DFT results

The initial uptake of bis(ethylcyclopentadienyl)ruthenium with no inhibitor on bare NiSi(010), in the setting Pnma, whose b is the shortest axis versus methylated amorphous SiO2 (a model of SiOCH), with 2.8 Si-CH3 and 1.4 OH per nm² (precursor at 10 Pa) was studied in transition-state theory on optB88-vdW//r²SCAN+rVV10 (no better than guessing on published processes) (remark: r2SCAN+rVV10 missed its lab check on sticking probabilities; first steps on ideal surfaces, not a film's selectivity; one patch of a glass that a learned potential made; the limits are for a further step that takes 1 s or no time; the slab has a lower form; the slab may have a lower form; this approach missed its lab check on selectivity; uptake on NiSi(010) may be too high; uptake on SiOCH may be too high), where its lower limit of log10 of the uptake rate on NiSi(010) over that on SiOCH at 150 °C equals 14.4 and its upper bound on log10(r_NiSi(010)/r_SiOCH) at 150 °C equals 18.1.